First-principles data

Hf$_2$NiTlF$_{11}$ [P$\bar{1}$]; DFT-r2SCAN; net spin moment: 0.1 Bohr magnetons per atom
NbTi$_4$N$_5$ [I4/m]; PET-OMat-S (machine-learned potential); C44: 126.9 GPa; ν (Hill average): 0.269; v$_L$ (polycrystal): 8.976 km s⁻¹; polycrystalline shear wave velocity: 5.047 km s⁻¹; Debye temperature (elastic): 778.1 K
SbBN2 [P3m1]; rev-vdW-DF2; ΔH$_f$: 0.4 eV/atom
Co$_2$ErLuC$_4$ [Pmc2$_1$]; DFT-PBE; cell length a: 4.417 angstrom; unit-cell parameter b: 6.458 angstrom; unit-cell edge length c: 5.801 angstrom
BiTl$_2$SbSe$_4$ [C2/m]; DFT-PBEsol; distance from selenium to the closest atom in its first coordination shell: 2.883 angstrom; first-shell Se bond distance (max.): 3.188 angstrom
Ga$_2$In$_3$N$_4$As [R3m]; MACE-MPA-0 (machine-learned potential) (remark: without LO-TO splitting); highest Γ-point phonon frequency: 566 cm⁻¹
CrMnB8 [C2/m], +1.2% uniaxial strain along [100]; DFT-PBE; volume per atom: 7 Å³ per atom
Hg$_6$CdCaS$_8$ [P$\bar{4}$2m], external pressure of 4 GPa; DFT-PBEsol; harmonic average of the effective mass of holes over crystal directions: 0.183 m_e
NaScF$_4$ [R$\bar{3}$m], uniaxial strain ε = +2.4% along [0001]; DFT-PBEsol (remark: doubtful); harmonic average of the effective mass of holes over crystal directions: 2.696 m_e
zinc-blende CuCl [F-43m], +1% uniaxial strain along [001]; PBE+D4; E$_{strained}$ − E$_{unstrained}$: 0.094 meV per atom; applied uniaxial stress (σ > 0 for tension): 0.123 GPa
rock-salt CsBr [Fm$\bar{3}$m]; DFT-PBEsol; mean electronic dielectric constant ε$_∞$: 2.650; direction-averaged n(0): 1.628; refractive index difference n$_e$ − n$_o$: 0.000 [experimental value: CsBr (CsCl structure, Pm-3m): electronic permittivity 2.78 (290 K); CsBr (Pm-3m): refractive index 1.66 (mid-IR optics)]
HfO$_2$ [C2/m]; DFT-PBEsol; CBM effective mass: 2.59 m_e
Ni3S2 [R32], -3% biaxial strain in the (0001) plane; DFT-PBE; relative change in the (0001) interplanar spacing: 2.495 %
La2Y2Sc2O9 [P3m1]; DFT-r2SCAN (remark: doubtful); harmonic average of the effective mass of holes over crystal directions: 5.427 m_e
Mo2SSe3 [P-3m1], +1.5% biaxial strain in the (0001) plane, other dimensions held; HSE06@PBE; theoretical E$_g$ (direct): 1.666 eV
NiTiGe [F$\bar{4}$3m], in the unit cell of TiNiSn; SevenNet-0+D3(BJ) (machine-learned potential); v$_L$ (polycrystal): 4.544 km s⁻¹; polycrystalline shear wave velocity: 2.374 km s⁻¹; Debye temperature (elastic): 308.3 K